When the step from cyclo[C(CH2CH3)(O)CCCHCH]* and O* (initial state) to cyclo[C(CH2CH3)(O)CCCCH]* and OH* (final state) on the Ru(10-15) facet is calculated with optB88-vdW//rev-vdW-DF2 (remark: the same calculation in rev-vdW-DF2 missed its lab check), the activation barrier from the separately adsorbed reactants is 1.90 eV.